Computed values

We ran transition-state theory on rev-vdW-DF2//r2SCAN+rVV10 on the reaction Si2H6(g) + H* → Si2H5* + H2(g) (exchange with a surface group; the molecule's Si atom gives one of its own H atoms to the leaving group, and takes the surface's) at a surface Si atom at a step's edge on stepped H-covered Si(001)-(2×1) with SB steps of the nonrebonded type (in-plane supercell area 4.73 nm²) (remark: not checked against measurements) and found that its log10 of the rate constant of crossing the barrier in s⁻¹ (from the adsorbed state, 800 °C) is 4.6.